First-principles data

| formula | symmetry | functional | result |
|---|---|---|---|
| Y$_4$O$_4$S$_3$ | Amm2, #38 | r²SCAN | elastic constant C$_{11}$ 195 GPa; elastic constant C$_{12}$ 59.9 GPa; elastic constant C$_{13}$ 55.9 GPa; elastic constant C$_{22}$ 217 GPa; elastic constant C$_{23}$ 61.4 GPa; elastic constant C$_{33}$ 160 GPa |
| InAl3P4 | P-43m | r²SCAN | elastic constant C$_{11}$ 126 GPa; elastic constant C$_{12}$ 63.9 GPa; elastic constant C$_{44}$ 60.0 GPa |
| Y$_3$GeO$_7$ | C222$_1$, #20 | r²SCAN and HSE06 | elastic constant C$_{44}$ 105 GPa; elastic constant C$_{55}$ 107 GPa; elastic constant C$_{66}$ 72.6 GPa |
| ZnAl$_2$GeN$_4$ | I$\bar{4}$2m, #121 | r²SCAN | elastic constant C$_{11}$ 294 GPa; elastic constant C$_{12}$ 151 GPa; elastic constant C$_{13}$ 158 GPa; elastic constant C$_{33}$ 285 GPa; elastic constant C$_{44}$ 169 GPa; elastic constant C$_{66}$ 168 GPa |
| ZnMoTeO$_6$ | P2$_1$2$_1$2, #18 | r²SCAN+rVV10 and r²SCAN | elastic constant C$_{44}$ 19.9 GPa; elastic constant C$_{55}$ 21.9 GPa; elastic constant C$_{66}$ 51.1 GPa |
| Sn$_2$(PO$_4$)Cl | Ama2, #40 | r²SCAN | elastic constant C$_{44}$ 20.2 GPa; elastic constant C$_{55}$ 22.8 GPa; elastic constant C$_{66}$ 15.0 GPa |
| Ca$_5$Co$_2$Sc$_2$O$_{12}$ | C2, #5 | r²SCAN+U and HSE06 | elastic constant C$_{46}$ 5.6 GPa |
| wurtzite-stannite Ag$_2$ZnSiS$_4$ | - | r²SCAN | elastic constant C$_{44}$ 15.4 GPa; elastic constant C$_{55}$ 18.5 GPa; elastic constant C$_{66}$ 15.9 GPa |
| Cu$_2$Ga$_2$TeS$_3$ | C2, #5 | r²SCAN | elastic constant C$_{44}$ 47.5 GPa; elastic constant C$_{55}$ 32.0 GPa; elastic constant C$_{66}$ 48.4 GPa; elastic constant C$_{15}$ -13.3 GPa; elastic constant C$_{25}$ 0.6 GPa; elastic constant C$_{35}$ 13.7 GPa |
| Li$_2$In$_2$GeSe$_6$ | Cc, #9 | r²SCAN+rVV10 and r²SCAN | elastic constant C$_{11}$ 49.7 GPa; elastic constant C$_{12}$ 21.5 GPa; elastic constant C$_{13}$ 14.6 GPa; elastic constant C$_{22}$ 38.7 GPa; elastic constant C$_{23}$ 14.4 GPa; elastic constant C$_{33}$ 59.1 GPa |
| Al5As2PSe3 | Pmm2 | r²SCAN | elastic constant C$_{11}$ 122 GPa; elastic constant C$_{12}$ 14.3 GPa; elastic constant C$_{13}$ 37.7 GPa; elastic constant C$_{22}$ 111 GPa; elastic constant C$_{23}$ 35.4 GPa; elastic constant C$_{33}$ 82.3 GPa |
| Y$_3$ReO$_7$ | C222$_1$, #20 | r²SCAN and HSE06 | elastic constant C$_{44}$ 94.7 GPa; elastic constant C$_{55}$ 82.4 GPa; elastic constant C$_{66}$ 68.7 GPa |
| Hg2ZnS3 | Cmc21 | r²SCAN | elastic constant C$_{11}$ 92.9 GPa; elastic constant C$_{12}$ 54.1 GPa; elastic constant C$_{13}$ 43.9 GPa; elastic constant C$_{22}$ 94.2 GPa; elastic constant C$_{23}$ 45.0 GPa; elastic constant C$_{33}$ 108 GPa |
| MgTiRhGa | F-43m | r²SCAN | elastic constant C$_{11}$ 171 GPa; elastic constant C$_{12}$ 129 GPa; elastic constant C$_{44}$ 102 GPa |
| TeOF$_2$ | P2$_1$, #4 | r²SCAN+rVV10 and r²SCAN | elastic constant C$_{44}$ 30.7 GPa; elastic constant C$_{55}$ 11.6 GPa; elastic constant C$_{66}$ 44.5 GPa; elastic constant C$_{15}$ 5.4 GPa; elastic constant C$_{25}$ -5.3 GPa; elastic constant C$_{35}$ 6.7 GPa |
| ordered Mg$_{0.75}$Zn$_{0.25}$Te | P$\bar{4}$3m, #215 | r²SCAN+rVV10 and r²SCAN | elastic constant C$_{11}$ 54.0 GPa; elastic constant C$_{12}$ 35.4 GPa; elastic constant C$_{44}$ 20.9 GPa |
| β-NaFeO2-type MgSnN$_2$ | - | r²SCAN | elastic constant C$_{44}$ 65.4 GPa; elastic constant C$_{55}$ 60.8 GPa; elastic constant C$_{66}$ 68.9 GPa |
| HfZrSeS$_5$ | Pm, #6 | r²SCAN+rVV10 and r²SCAN | elastic constant C$_{44}$ 18.2 GPa; elastic constant C$_{55}$ 7.5 GPa; elastic constant C$_{66}$ 32.8 GPa; elastic constant C$_{15}$ 0.1 GPa; elastic constant C$_{25}$ 1.1 GPa; elastic constant C$_{35}$ 2.1 GPa |
| ordered CuTe$_{0.5}$S$_{1.5}$ | Cc, #9 | r²SCAN | elastic constant C$_{44}$ 23.4 GPa; elastic constant C$_{55}$ 9.3 GPa; elastic constant C$_{66}$ 33.3 GPa; elastic constant C$_{15}$ 4.7 GPa; elastic constant C$_{25}$ -4.1 GPa; elastic constant C$_{35}$ -7.0 GPa |
| Cs$_2$Hg$_3$I$_8$·H$_2$O | Cm, #8 | r²SCAN+rVV10 and r²SCAN | elastic constant C$_{11}$ 22.9 GPa; elastic constant C$_{12}$ 9.2 GPa; elastic constant C$_{13}$ 6.7 GPa; elastic constant C$_{22}$ 21.4 GPa; elastic constant C$_{23}$ 8.0 GPa; elastic constant C$_{33}$ 20.4 GPa |
| Ag$_2$HgSiTeS$_3$ | Cm, #8 | r²SCAN+rVV10 and r²SCAN | elastic constant C$_{11}$ 94.1 GPa; elastic constant C$_{12}$ 30.5 GPa; elastic constant C$_{13}$ 46.5 GPa; elastic constant C$_{22}$ 68.3 GPa; elastic constant C$_{23}$ 40.4 GPa; elastic constant C$_{33}$ 63.6 GPa |
| BeGeAsP | Cc | r²SCAN | elastic constant C$_{44}$ 77.8 GPa; elastic constant C$_{55}$ 77.8 GPa; elastic constant C$_{66}$ 47.8 GPa; elastic constant C$_{15}$ 0.4 GPa; elastic constant C$_{25}$ -0.3 GPa; elastic constant C$_{35}$ -0.6 GPa |
| ordered MgTe$_{0.75}$S$_{0.25}$ | Pmm2, #25 | r²SCAN+rVV10 and r²SCAN | elastic constant C$_{11}$ 67.4 GPa; elastic constant C$_{12}$ 24.4 GPa; elastic constant C$_{13}$ 36.4 GPa; elastic constant C$_{22}$ 69.9 GPa; elastic constant C$_{23}$ 37.5 GPa; elastic constant C$_{33}$ 50.5 GPa |
| Sr$_8$PtSi$_2$O$_{14}$ | C2, #5 | r²SCAN | elastic constant C$_{44}$ 28.2 GPa; elastic constant C$_{55}$ 43.8 GPa; elastic constant C$_{66}$ 55.6 GPa; elastic constant C$_{15}$ 16.3 GPa; elastic constant C$_{25}$ 6.3 GPa; elastic constant C$_{35}$ -13.5 GPa |
| La3Ga5SiO14 | P3 | r²SCAN | elastic constant C$_{11}$ 132 GPa; elastic constant C$_{12}$ 61.9 GPa; elastic constant C$_{13}$ 56.5 GPa; elastic constant C$_{33}$ 222 GPa; elastic constant C$_{44}$ 49.4 GPa; elastic constant C$_{14}$ 11.9 GPa |
| AgMg$_2$InSe$_4$ | Cm, #8 | r²SCAN+rVV10 and r²SCAN | elastic constant C$_{11}$ 66.6 GPa; elastic constant C$_{12}$ 35.9 GPa; elastic constant C$_{13}$ 36.4 GPa; elastic constant C$_{22}$ 71.2 GPa; elastic constant C$_{23}$ 39.9 GPa; elastic constant C$_{33}$ 65.2 GPa |
| Co$_3$TeO$_6$ | R3, #146 | r²SCAN+U and HSE06 | elastic constant C$_{11}$ 290 GPa; elastic constant C$_{12}$ 152 GPa; elastic constant C$_{13}$ 107 GPa; elastic constant C$_{33}$ 239 GPa; elastic constant C$_{44}$ 53.4 GPa; elastic constant C$_{14}$ 11.9 GPa |
| SrFeRuO$_6$ | P312, #149 | r²SCAN+U and HSE06 | elastic constant C$_{11}$ 220 GPa; elastic constant C$_{12}$ 104 GPa; elastic constant C$_{13}$ 63.9 GPa; elastic constant C$_{33}$ 116 GPa; elastic constant C$_{44}$ 41.9 GPa; elastic constant C$_{15}$ -17.3 GPa |
| Na$_5$Ho$_4$Si$_4$O$_{16}$F | I$\bar{4}$, #82 | r²SCAN | elastic constant C$_{11}$ 192 GPa; elastic constant C$_{12}$ 88.3 GPa; elastic constant C$_{13}$ 76.8 GPa; elastic constant C$_{33}$ 229 GPa; elastic constant C$_{44}$ 57.1 GPa; elastic constant C$_{66}$ 51.9 GPa |
| alpha-Pb3V2O8 | C2 | r²SCAN | elastic constant C$_{11}$ 81.4 GPa; elastic constant C$_{12}$ 20.9 GPa; elastic constant C$_{13}$ 20.7 GPa; elastic constant C$_{22}$ 52.1 GPa; elastic constant C$_{23}$ 24.0 GPa; elastic constant C$_{33}$ 88.8 GPa |
| LaNb$_3$O$_9$ | C2, #5 | r²SCAN | elastic constant C$_{11}$ 324 GPa; elastic constant C$_{12}$ 138 GPa; elastic constant C$_{13}$ 133 GPa; elastic constant C$_{22}$ 207 GPa; elastic constant C$_{23}$ 103 GPa; elastic constant C$_{33}$ 254 GPa |
| Te$_2$O$_5$ | P2$_1$, #4 | r²SCAN | elastic constant C$_{11}$ 191 GPa; elastic constant C$_{12}$ 68.1 GPa; elastic constant C$_{13}$ 4.5 GPa; elastic constant C$_{22}$ 135 GPa; elastic constant C$_{23}$ 5.8 GPa; elastic constant C$_{33}$ 79.4 GPa |